Simulation summary

When CuPt-ordered InGaAs2 (space group R3m) is calculated with PBE+rVV10L (remark: doubtful: it includes the strain energy of another functional's geometry), the formation energy is -0.23 eV atom⁻¹.